Computed values

- Sr2Li2STeF2 (P4mm): HSE06+BSE reflectance (589 nm) 14.92 %, real part of the complex refractive index at 589 nm 2.259
- PtSbS (P213), pressure: 4 GPa: r²SCAN reflectance (589 nm) 35.19 %, real part of the complex refractive index at 589 nm 3.261, Im(ñ) at 589 nm 1.403, real part of the complex refractive index at 193 nm 1.905, Im(ñ) at 193 nm 2.125
- Zr2FeIn (P4/mmm): PBEsol reflectance (589 nm) 58.52 %, real part of the complex refractive index at 589 nm 3.746, Im(ñ) at 589 nm 3.688, real part of the complex refractive index at 193 nm 1.021, Im(ñ) at 193 nm 2.458
- Ru2BiO6 (P-31m): r²SCAN reflectance (589 nm) 15.75 %, real part of the complex refractive index at 589 nm 2.113, Im(ñ) at 589 nm 0.585, real part of the complex refractive index at 193 nm 2.197, Im(ñ) at 193 nm 1.742
- CdCu2ZnO4 (Pmm2), on the lattice of MgCu2ZnO4: rev-vdW-DF2 reflectance (589 nm) 22.15 %, real part of the complex refractive index at 589 nm 1.998, Im(ñ) at 589 nm 1.130, real part of the complex refractive index at 193 nm 1.545, Im(ñ) at 193 nm 1.438
- BaSrO4 (C2/m), pressure: 8 GPa: evGW@r²SCAN reflectance (589 nm) 8.538 %, real part of the complex refractive index at 589 nm 1.826, Im(ñ) at 589 nm 0.000, real part of the complex refractive index at 193 nm 2.089, Im(ñ) at 193 nm 0.028
- Zr2Ta3Cr (R-3m), -1.2% uniaxial strain along [1-100]: WC reflectance (589 nm) 62.33 %, real part of the complex refractive index at 589 nm 3.999, Im(ñ) at 589 nm 4.181, real part of the complex refractive index at 193 nm 1.293, Im(ñ) at 193 nm 2.673
- CaAg2GeO4 (I222): r²SCAN reflectance (589 nm) 14.80 %, real part of the complex refractive index at 589 nm 2.246, Im(ñ) at 589 nm 0.085, real part of the complex refractive index at 193 nm 1.667, Im(ñ) at 193 nm 0.779
- In2GaTe2S (P4mm), pressure: 1 GPa: rev-vdW-DF2 reflectance (589 nm) 39.76 %, real part of the complex refractive index at 589 nm 3.396, Im(ñ) at 589 nm 1.796, real part of the complex refractive index at 193 nm 0.898, Im(ñ) at 193 nm 2.005
- LaCuCoP2 (I-4m2): PBEsol reflectance (589 nm) 43.30 %, real part of the complex refractive index at 589 nm 2.750, Im(ñ) at 589 nm 2.310, real part of the complex refractive index at 193 nm 1.960, Im(ñ) at 193 nm 2.102
- BaCuZn2 (R3m): PBEsol reflectance (589 nm) 70.75 %, real part of the complex refractive index at 589 nm 1.230, Im(ñ) at 589 nm 3.442, real part of the complex refractive index at 193 nm 0.777, Im(ñ) at 193 nm 1.534
- VInO3 (P63/mmc): PBEsol reflectance (589 nm) 16.41 %, real part of the complex refractive index at 589 nm 2.354, Im(ñ) at 589 nm 0.118, real part of the complex refractive index at 193 nm 1.820, Im(ñ) at 193 nm 1.270
- Ag4CuAl5 (P4/mmm), keeping the Rh4CuAl5 lattice: PBEsol reflectance (589 nm) 73.56 %, real part of the complex refractive index at 589 nm 2.970, Im(ñ) at 589 nm 5.400
- AsP3 (R3m): LDA reflectance (589 nm) 41.68 %, real part of the complex refractive index at 589 nm 4.191, Im(ñ) at 589 nm 1.341, real part of the complex refractive index at 193 nm 1.110, Im(ñ) at 193 nm 2.721
- Sc5Ni (P63/mmc): PBEsol reflectance (589 nm) 51.31 %, real part of the complex refractive index at 589 nm 2.658, Im(ñ) at 589 nm 2.908, real part of the complex refractive index at 193 nm 1.056, Im(ñ) at 193 nm 1.656
- MgAl2SnO6 (P-3m1): rev-vdW-DF2 reflectance (589 nm) 9.303 %, real part of the complex refractive index at 589 nm 1.868, Im(ñ) at 589 nm 0.112, real part of the complex refractive index at 193 nm 2.122, Im(ñ) at 193 nm 0.334
- Pd5ZnBi (P4/mmm), +3% (001) biaxial strain: PBEsol reflectance (589 nm) 65.11 %, real part of the complex refractive index at 589 nm 2.450, Im(ñ) at 589 nm 4.023, real part of the complex refractive index at 193 nm 1.284, Im(ñ) at 193 nm 1.597
- Mg5Lu (P4/mmm): vdW-DF-cx reflectance (589 nm) 78.77 %, real part of the complex refractive index at 589 nm 1.777, Im(ñ) at 589 nm 5.077, real part of the complex refractive index at 193 nm 0.333, Im(ñ) at 193 nm 1.408
- USb2 (P4/nmm), +1% uniaxial deformation along [100]: r²SCAN (remark: doubtful: the cells may be in different spin or electronic states, so their differences needn't come from the stated change) reflectance (589 nm) 51.88 %, real part of the complex refractive index at 589 nm 3.299, Im(ñ) at 589 nm 2.990, real part of the complex refractive index at 193 nm 1.604, Im(ñ) at 193 nm 2.719
- Ti2Rh2ZnGa (C2/m): r²SCAN reflectance (589 nm) 52.68 %, Im(ñ) at 589 nm 3.026, real part of the complex refractive index at 193 nm 1.233, Im(ñ) at 193 nm 2.146
- GaAlNBi (Pmn21): HLE17 reflectance (589 nm) 44.60 %, real part of the complex refractive index at 589 nm 1.868, Im(ñ) at 589 nm 2.294, real part of the complex refractive index at 193 nm 1.254, Im(ñ) at 193 nm 1.725
- chalcopyrite CuInS2, +2% uniaxial deformation along [100]: PBEsol reflectance (589 nm) 29.55 %, real part of the complex refractive index at 589 nm 2.949, Im(ñ) at 589 nm 1.072, real part of the complex refractive index at 193 nm 2.125, Im(ñ) at 193 nm 1.823; vs observed: unstrained CuInS2 (chalcopyrite, I-42d): refractive index 2.6
- Rh8CuNi (P4/mmm), pressure: 16 GPa: r²SCAN reflectance (589 nm) 81.90 %, real part of the complex refractive index at 589 nm 2.111, real part of the complex refractive index at 193 nm 0.812, Im(ñ) at 193 nm 2.134
- CsAgCdS2 (I-4m2): r²SCAN reflectance (589 nm) 18.59 %, real part of the complex refractive index at 589 nm 2.502, Im(ñ) at 589 nm 0.174, real part of the complex refractive index at 193 nm 2.497, Im(ñ) at 193 nm 1.797